Calculated properties

## Cr2Nb2C3 (C2/m)
MACE-MPA-0 (machine-learned potential) results
shear modulus (Hill average): 132.1 GPa
Young's modulus (Hill average): 337.9 GPa
Poisson's ratio (Hill average): 0.280
longitudinal speed of sound in a polycrystal: 7.800 km/s
transverse speed of sound in a polycrystal: 4.315 km/s
elastic Debye temperature: 645.5 K

## Mn5Fe (Cm, no. 8)
PET-OMat-S (machine-learned potential) results
shear modulus (Hill average): 98.35 GPa
Young's modulus (Hill average): 250.8 GPa
Poisson's ratio (Hill average): 0.275
longitudinal speed of sound in a polycrystal: 6.070 km/s
transverse speed of sound in a polycrystal: 3.380 km/s
elastic Debye temperature: 509.7 K